Computed values

DFT (r2SCAN) run on substitutional Zn on the In site near the amorphous Al2O3/bixbyite In2O3(001) interface, 3.9 Å inside the bixbyite In2O3 layer, measured from interface 1 (remark: one site in one model; shallow levels aren't counted) finished: stable charge with the Fermi level at the VBM of bixbyite In2O3 = 1 e, stable charge with the Fermi level at the CBM of bixbyite In2O3 = -1 e